Computed values

[r2SCAN+rVV10 shifted to the HSE06 gap] Rb3NpCl7 in #8: onset of direct absorption at 1 per μm = 3.02 eV, calculated onset above band gap = 0.06 eV, onset of direct absorption at 10 per μm = 4.53 eV, direct absorption at 589 nm = 0.00 per μm, efficiency of an ideal solar cell 0.5 μm thick by direct absorption = 3.6 %
[r2SCAN meta-GGA] La3InS6 in #18: electrons per atom (filled shells, La 5d) = 1.7, electrons per atom (filled shells, La 4f) = 0.2, band centre from the valence band top (filled shells, La 4f) = -1.51 eV, electrons per atom (filled shells, In 5s) = 0.9, band centre from the valence band top (filled shells, In 5s) = -5.99 eV, electrons per atom (filled shells, In 5p) = 1.5
[r2SCAN meta-GGA] La2RuPd3As4 in #115: states at the Fermi level = 0.31 per eV per atom
[r2SCAN+U shifted to the HSE06 gap] MgTi14O25 in C2/c: calculated onset above band gap = 0.00 eV, onset of direct absorption at 10 per μm = 1.29 eV, direct absorption at 589 nm = 13 per μm, efficiency of an ideal solar cell 0.5 μm thick by direct absorption = 33.3 %
[r2SCAN meta-GGA] Co3Pd3Pt2 in #65: bulk modulus = 202 GPa
[r2SCAN+rVV10] Bi3AmS6 in #11: net magnetic moment = 0.60 μB/atom
[r2SCAN meta-GGA] Ti2Ni2PtCuAl2 in P-4m2: formation energy = -0.66 eV/atom
[HSE06 hybrid DFT] MgZrPt2Sb2 in #122: calculated least direct gap = 0.57 eV, calculated band gap with spin-orbit coupling = 0.44 eV, calculated least direct gap with spin-orbit coupling = 0.44 eV